Crystal; Space group; Theory; Result
NbNi5; No. 216; OFR2; volume 11.5 Å³/atom
Al5P3NSb; R3m; SevenNet-0 (machine-learned potential); "elastic constant C44 24.06 GPa; Poisson's ratio (Hill average) 0.369; Vickers hardness (empirical estimate) 3.610 GPa; longitudinal speed of sound in a polycrystal 6.161 km/s; transverse speed of sound in a polycrystal 2.806 km/s; elastic Debye temperature 347.6 K"